Simulation summary

Q: What does PBE+D3 give for PbCuAsS3 (Pmn21) (remark: of the electrons alone, at long wavelengths)?
A: The index of refraction (n) is 3.22 and the birefringence δ is 0.121.